Simulation summary

H-decorated V_S near the interface between amorphous Al₂O₃ and monolayer MoS₂, 1.5 Å into the monolayer MoS2 from interface 1 by HSE06+D3(BJ) (remark: one site in one model; not checked against measurements) => binding energy (positive if bound) relative to a free H atom (charge 0 before and after) 2.82 eV, binding energy (positive if bound) relative to a free H atom (charge -2 before and after) 2.48 eV, binding energy (positive if bound) relative to a free H atom (Fermi level at mid-gap of monolayer MoS2) 2.82 eV, binding energy (positive if bound) relative to a free H atom (Fermi level at the CBM of monolayer MoS2) 2.79 eV
an O dangling bond (backed by two Hf) with added H near the interface of amorphous HfO2 on monolayer WS2, 1.2 Å into the amorphous HfO2 from interface 1 by HSE06+D3(BJ) (remark: one site in one model; a lower structure may be missing; not checked against measurements) => binding energy (positive if bound) relative to a free H atom (charge 0 before and after) 5.28 eV, binding energy (positive if bound) relative to a free H atom (Fermi level at the VBM of monolayer WS2) 4.89 eV, binding energy (positive if bound) relative to a free H atom (Fermi level at mid-gap of monolayer WS2) 3.86 eV, binding energy (positive if bound) relative to a free H atom (Fermi level at the CBM of monolayer WS2) 2.83 eV
substitutional carbon on the oxygen site with additional hydrogen in the vicinity of the amorphous Al₂O₃/bixbyite In₂O₃(001) interface, 0.4 Å into the amorphous Al2O3 from interface 1 by r2SCAN meta-GGA (remark: one site in one model; not checked against measurements) => binding energy (positive if bound) relative to a free H atom (charge -1 before and after) 4.28 eV
H-decorated V_C near the SiO₂/polar-face 4H-SiC interface, 3.8 Å into the 4H-SiC from interface 1, the Si face, (0001), of 4H-SiC against SiO2 by HISS (remark: one site in one model; the passivant doesn't stay bonded at the defect; not checked against measurements) => binding energy (positive if bound) relative to a free H atom (charge -1 before and after) 2.83 eV, binding energy (positive if bound) relative to a free H atom (Fermi level at the CBM of 4H-SiC) 2.19 eV
an O vacancy with added H near the interface of amorphous La2O3 on amorphous SiO2, 2.4 Å into the amorphous La2O3 from interface 1 by HISS (remark: one site in one model; a broken-symmetry spin state; includes a wider rearrangement of the stack; not checked against measurements) => binding energy (positive if bound) relative to a free H atom (Fermi level at the CBM of amorphous La2O3) 3.25 eV
N on O's site with added H near the interface of amorphous Al2O3 on amorphous InGaZnO4, 0.2 Å into the amorphous InGaZnO4 from interface 1 by HISS (remark: one site in one model; includes a wider rearrangement of the stack; its depth differs with its charge; the passivant doesn't stay bonded at the defect; not checked against measurements) => binding energy (positive if bound) relative to a free H atom (charge +5 before and after) 3.64 eV, binding energy (positive if bound) relative to a free H atom (charge +4 before and after) 2.72 eV
near-interface N_O plus H in an a-Al₂O₃/a-In₃GaZn₂O₈ stack, 2.4 Å into the amorphous In3GaZn2O8 from interface 1 by HISS (remark: one site in one model; not checked against measurements) => binding energy (positive if bound) relative to a free H atom (charge 0 before and after) 4.79 eV, binding energy (positive if bound) relative to a free H atom (Fermi level at the CBM of amorphous In3GaZn2O8) 4.54 eV
near-interface C_O plus H in an a-SiO₂/a-InGaZnO₄ stack, 1.2 Å into the amorphous SiO2 from interface 1 by r2SCAN meta-GGA (remark: one site in one model; not checked against measurements) => binding energy (positive if bound) relative to a free H atom (charge 0 before and after) 4.27 eV, binding energy (positive if bound) relative to a free H atom (charge -1 before and after) 4.53 eV
Ge on Zn's site with added H near the interface of amorphous HfO2 on amorphous InGaZn4O7, 1.7 Å into the amorphous InGaZn4O7 from interface 1 by r2SCAN meta-GGA (remark: one site in one model; not checked against measurements) => binding energy (positive if bound) relative to a free H atom (Fermi level at the VBM of amorphous InGaZn4O7) 4.42 eV, binding energy (positive if bound) relative to a free H atom (Fermi level at mid-gap of amorphous InGaZn4O7) 3.76 eV, binding energy (positive if bound) relative to a free H atom (Fermi level at the CBM of amorphous InGaZn4O7) 3.10 eV
near-interface C_O plus H in an a-HfO₂/a-InGa₃Zn₂O₈ stack, 1.9 Å into the amorphous InGa3Zn2O8 from interface 1 by HISS (remark: one site in one model; includes a wider rearrangement of the stack; the passivant doesn't stay bonded at the defect; its depth differs with its charge; not checked against measurements) => binding energy (positive if bound) relative to a free H atom (Fermi level at the CBM of amorphous InGa3Zn2O8) 2.25 eV
an As vacancy with added H near the interface of Al2O3 on cation-terminated In0.5Ga0.5As(001), 2.0 Å into the In0.5Ga0.5As from interface 1, the upper cation-terminated (001) face of In0.5Ga0.5As against Al2O3 by r2SCAN meta-GGA (remark: one site in one model; the passivant doesn't stay bonded at the defect; includes a wider rearrangement of the stack; its depth differs with its charge; not checked against measurements) => binding energy (positive if bound) relative to a free H atom (charge +2 before and after) 3.31 eV
O-centered Al₂O dangling bond near the monolayer WSe₂–amorphous Al₂O₃ interface after H addition, 1.5 Å into the amorphous Al2O3 from interface 1 by r2SCAN+rVV10 (remark: one site in one model; includes a wider rearrangement of the stack; a lower structure may be missing; not checked against measurements) => binding energy (positive if bound) relative to a free H atom (charge 0 before and after) 5.20 eV
O vacancy with added H near the interface of amorphous Al₂O₃ on β-Ga₂O₃(-201), 5.0 Å into the amorphous Al2O3 from interface 1 by r2SCAN meta-GGA (remark: one site in one model; a lower structure may be missing; not checked against measurements) => binding energy (positive if bound) relative to a free H atom (Fermi level at the CBM of β-Ga2O3) 2.73 eV
near-interface C_O plus H in an a-Al₂O₃/a-InGa₃Zn₂O₈ stack, 1.8 Å into the amorphous InGa3Zn2O8 from interface 1 by r2SCAN meta-GGA (remark: one site in one model; includes a wider rearrangement of the stack; an unsure charge correction; its depth differs with its charge; the passivant doesn't stay bonded at the defect; not checked against measurements) => binding energy (positive if bound) relative to a free H atom (Fermi level at the VBM of amorphous InGa3Zn2O8) 3.88 eV, binding energy (positive if bound) relative to a free H atom (Fermi level at mid-gap of amorphous InGa3Zn2O8) 3.03 eV, binding energy (positive if bound) relative to a free H atom (Fermi level at the CBM of amorphous InGa3Zn2O8) 2.17 eV
an O vacancy with added H near the interface of amorphous ZrO2 on amorphous Al2O3, 0.6 Å into the amorphous ZrO2 from interface 1 by HSE06 hybrid DFT (remark: one site in one model; a lower structure may be missing; the passivant doesn't stay bonded at the defect; a nearby site is lower; a lower state of another sort isn't counted; includes a wider rearrangement of the stack; its depth differs with its charge; not checked against measurements) => binding energy (positive if bound) relative to a free H atom (Fermi level at the VBM of amorphous ZrO2) 5.16 eV, binding energy (positive if bound) relative to a free H atom (Fermi level at mid-gap of amorphous ZrO2) 2.63 eV
Si dangling bond (backed by three N) after H addition, near the Si₃N₄/GaN(1-100) interface, 5.0 Å into the amorphous Si3N4 from interface 2 by r2SCAN meta-GGA (remark: one site in one model; a lower structure may be missing; not checked against measurements) => binding energy (positive if bound) relative to a free H atom (Fermi level at the CBM of GaN) 3.25 eV